{"formula": "alpha-Al2O3 (0001) bearing 15.3 bridging OH per nm², with 10.2 OH per nm² replaced by F", "case": "A = 1.37 nm² per surface cell", "xc": "r2SCAN+rVV10", "remark": "from a provisional projection", "mean ICOHP for F-Al pairs where the added F binds to 2 Al [eV]": -5.09, "avg. F-Al bond order from ICOBI, added F on 2 Al": 0.36}
{"formula": "AlN(10-10), with one NH2 on each top Al and one H on each top N, after adsorbing 6.5 HF per nm²", "case": "0.93 nm² cell", "xc": "r2SCAN+rVV10", "remark": "from a provisional projection", "mean ICOHP for F-Al pairs where the added F binds to 1 Al [eV]": -7.46, "avg. F-Al bond order from ICOBI, added F on 1 Al": 0.58}